When a 2D sheet of ScTeI (Pmmn) (1-layer-thick film) is calculated with HSE06+D3 (remark: doubtful), the average electron effective mass is 0.46 m₀. We ran DFT (PBEsol) on the (110) surface of RhPdGa (I4mm) (12.3 Å film) and found that its surface energy is 1.69 J/m². When CeSn3S8 (Pm-3m) is calculated with SevenNet-0 (machine-learned potential), the cell volume per atom is 22.3 A^3/atom. When Al on the Ge site (AlGe) in Hf5Ge3 (P6_3/mcm) (1 in every 12 substituted) is calculated with HSE06 hybrid DFT, the D(E) averaged from about 0.4 eV below to about 0.4 eV above EF is 0.364 states/eV per atom. We ran HSEsol on the (11-20) surface of SrAlSiH (P3m1) (8.4 Å film) and found that its ionization potential is 4.35 eV. We ran rVV10 on ZrNb2Te6 (C2/m) and found that its D(E) averaged from about 0.2 eV below to about 0.2 eV above EF is 0.566 states/eV per atom, its GH is 22.25 GPa, its aggregate Young's modulus Y (VRH) is 55.38 GPa and its νH is 0.244. When a 2D sheet of Hf2VTe6 (C2/m) (N = 2 layers) is calculated with r2SCAN+D3(BJ), the magnetic moment is 0.20 Bohr magnetons per atom. We ran rev-vdW-DF2 on V6Te3Se (Amm2) (remark: doubtful: it relaxed to a cell whose proportions differ from the given one's by over 8%) and found that its D(E) averaged from about 0.4 eV below to about 0.4 eV above EF is 0.754 states/eV per atom and its mixing enthalpy with respect to I4/mmm V3Te2 and I4/mmm V3Se2 is 3.164 meV per atom. When the (10-10) surface plane of Mg3IrCu2 (P-3m1) (11.4 Å thick film) is calculated with DFT-LDA, the D(E) averaged from about 0.2 eV below to about 0.2 eV above EF is 0.367 states/eV per atom. When MgMo2Ni2Rh (I4mm) is calculated with MACE-MPA-0 (machine-learned potential), the cell volume per atom is 13.9 A^3/atom. We ran rVV10 on a 2D sheet of NbWSSe3 (Pmn2_1) (1-layer-thick film) and found that its ΔEf is -0.63 eV per atom. We ran DFT-LDA on Te on the Si site (TeSi) (site 1 of 3) in 6H-carborundum (P6_3mc) (1 in every 24 substituted) (remark: doubtful) and found that its M_tot per cell is 0.002 μ_B. When a 2D sheet of Pt4S3Se5 is calculated with rev-vdW-DF2, the calculated width of the largest electronic gap close to EF is 1.472 eV and the calculated energy gap between occupied and unoccupied states is 1.472 eV. We ran rev-vdW-DF2 on Ca6SO2Cl6 (P-31m) (remark: doubtful: it includes the strain energy of another functional's geometry) and found that its mixing enthalpy with respect to P-3m1 Ca2SCl2 and P-3m1 Ca2OCl2 is 33.13 meV per atom. We ran SevenNet-l3i5 (machine-learned potential) on BiGaTeO6 (P312) and found that its lowest zone-center optical phonon frequency (negative if imaginary) is 95.09 1/cm. We ran vdW-DF-cx on a neutral missing Ti atom (VTi) (site 3 of 3) in Ti5Ta3C4 (R3m) (supercell of 24 atoms) (remark: doubtful: the average over energy may be far from the value at the Fermi level itself, and can even change the other way) and found that its D(E) averaged from about 0.4 eV below to about 0.4 eV above EF is 0.617 states/eV per atom.